Computed values

When the reaction O-[C8H11O2Si]* + Ru(EtCp)2 → O-Ru(EtCp)* + [C8H11O2Si]EtCp (Ru(EtCp)2 = bis(ethylcyclopentadienyl)ruthenium) at a full inhibitor layer of trimethoxy(phenyl)silane (bound by SiPh(OMe)3 + H* → SiC8H11O2* + CH4O; 2.1 per nm²) on amorphous SiO<sub>2</sub> film surface with an areal OH density of 4.1/nm² (surface cell area 1.45 nm², p = 10 Pa) is calculated with transition-state theory on optB88-vdW//r2SCAN+rVV10 (remark: not checked against measurements; a higher saddle may lie on the way; from a constrained structure, not a true saddle; one patch of a glass that a learned potential made; the separated products may be too high; the slab has a lower form; with estimated vibrations), the log10(r<sub>net</sub> / s⁻¹) per site at 150 °C, competing reactions neglected is -38.1, the log10(r<sub>net</sub> / s⁻¹) per site at 250 °C, competing reactions neglected is -31.4 and the log10(r<sub>net</sub> / s⁻¹) per site at 350 °C, competing reactions neglected is -26.9. When the reaction HBpin → C6H12BO2* + H* (by C-H scission; HBpin = pinacolborane) on bare Ru(0001) surface (surface cell area 1.01 nm², p = 10 Pa) is calculated with transition-state theory on rev-vdW-DF2//r2SCAN+rVV10 (remark: this method missed its lab check on sticking probabilities; other bonds change too; with estimated vibrations), the log10(r<sub>net</sub> / s⁻¹) per site at 150 °C, competing reactions neglected is 4.4, the log10(r<sub>net</sub> / s⁻¹) per site at 250 °C, competing reactions neglected is 4.3, the log10(r<sub>net</sub> / s⁻¹) per site at 350 °C, competing reactions neglected is 4.3 and the log10(r<sub>net</sub> / s⁻¹) per site at 450 °C, competing reactions neglected is 4.2. We ran transition-state theory on HSE06-D3(BJ)//r2SCAN+rVV10 on the reaction N-H* + SiMe2(nOct)(NMe2) → N-SiMe2(nOct)* + HNMe2 (SiMe2(nOct)(NMe2) = (dimethylamino)dimethyl(octyl)silane) on a-Si<sub>3</sub>N<sub>4</sub> with an areal density of 4.3 per nm² for NH<sub>2</sub> and 4.3 per nm² for NH (surface cell area 2.33 nm², p = 10 Pa) (remark: r2SCAN+rVV10 missed its lab check on sticking probabilities; its edge-sharing tetrahedra may be unusually reactive; one patch of a glass that a learned potential made; the slab has a lower form) and found that its log10(r<sub>net</sub> / s⁻¹) per site at 150 °C, competing reactions neglected is -9.6, its log10(r<sub>net</sub> / s⁻¹) per site at 250 °C, competing reactions neglected is -8.8, its log10(r<sub>net</sub> / s⁻¹) per site at 350 °C, competing reactions neglected is -8.1 and its log10(r<sub>net</sub> / s⁻¹) per site at 450 °C, competing reactions neglected is -7.7. We ran transition-state theory on rev-vdW-DF2//r2SCAN+rVV10 on the reaction [C2H3O2]* + HfCp2Me2 → Me* + [C2H3O2]Hf(C5H5)2Me* (HfCp2Me2 = bis(cyclopentadienyl)dimethylhafnium) at a full inhibitor layer of acetic acid (bound by AcOH → C2H3O2* + ½ H2; 7.4 per nm²), less one molecule per cell, on bare W(110) (1.48 nm² cell, gas at 10 Pa) (remark: not checked against measurements; from a constrained structure, not a true saddle; the final products' energy is unknown; with estimated vibrations) and found that its log10(r<sub>net</sub> / s⁻¹) per site at 150 °C, competing reactions neglected is -46.4, its log10(r<sub>net</sub> / s⁻¹) per site at 250 °C, competing reactions neglected is -38.3 and its log10(r<sub>net</sub> / s⁻¹) per site at 350 °C, competing reactions neglected is -32.8. When the reaction O-H* + SiH3Me → O-SiH2Me* + H2 (SiH3Me = methylsilane) on amorphous Al<sub>2</sub>O<sub>3</sub> film surface with an areal OH density of 7.2/nm² (surface cell area 1.11 nm², p = 10 Pa) is calculated with transition-state theory on r2SCAN+rVV10 (remark: this method missed its lab check on sticking probabilities; a higher saddle may lie on the way; includes a surface proton's move; one patch of a glass that a learned potential made; other bonds change too; the slab has a lower form), the log10(r<sub>net</sub> / s⁻¹) per site at 150 °C, competing reactions neglected is -2.6, the log10(r<sub>net</sub> / s⁻¹) per site at 250 °C, competing reactions neglected is -2.3, the log10(r<sub>net</sub> / s⁻¹) per site at 350 °C, competing reactions neglected is -2.1 and the log10(r<sub>net</sub> / s⁻¹) per site at 450 °C, competing reactions neglected is -1.9.